First-principles data

Rb₆GeBr₈ (R3̄) by r²SCAN+rVV10 -> ΔEf -1.7 eV/atom
U-Pd-Ga compound U₄PdGa₁₂ (Im3̄m) by r2SCAN -> ΔEf -0.5 eV/atom
Sc-Co-In compound Sc₂CoIn₈ (P4/mmm) by r2SCAN -> ΔEf -0.3 eV/atom
Ba-Au-Al compound BaAu₃Al₂ (Cmcm) by r2SCAN -> ΔEf -0.7 eV/atom